Calculated properties

Task: estimate the SevenNet-0 (machine-learned potential) result for IrSbP [P21/c] (remark: without LO-TO splitting).
Answer: top optical phonon 354 cm⁻¹

Task: estimate the PBEsol result for Zr2GeAs3 [P-4m2] (remark: without LO-TO splitting).
Answer: top optical phonon 229 cm⁻¹

Q: What does PBEsol give for IrCoSi [P4/nmm] (remark: without LO-TO splitting)?
A: The top optical phonon is 458 cm⁻¹.

Q: What does SevenNet-l3i5 (machine-learned potential) give for MnPtCo2 [P4/mmm] (remark: without LO-TO splitting)?
A: The top optical phonon is 232 cm⁻¹.